{"compound": "manganese tetraboride", "space_group": "Immm", "method": "r2SCAN", "wavelength (dip in reflectance) [nm]": 720, "reflectance (dip in reflectance) [%]": 38}
{"compound": "Ti₅Sb", "space_group": "Cmmm", "method": "r2SCAN", "elastic constant (C11) [GPa]": 137, "elastic constant (C12) [GPa]": 74.9, "elastic constant (C13) [GPa]": 112, "elastic constant (C22) [GPa]": 185, "elastic constant (C23) [GPa]": 73.9, "elastic constant (C33) [GPa]": 148}
{"compound": "ScAgAuZn", "space_group": "F-43m", "method": "r2SCAN", "absorption of a small sphere in water (400 to 700 nm) [μm²/μm³]": 27, "absorption of a small sphere in water (700 to 1350 nm) [μm²/μm³]": 3.8}
{"compound": "Sr2Au4GeSi3", "space_group": "P-4m2", "method": "r2SCAN", "permittivity at 633 nm (ε1)": -5.9, "permittivity at 633 nm (ε2)": 12}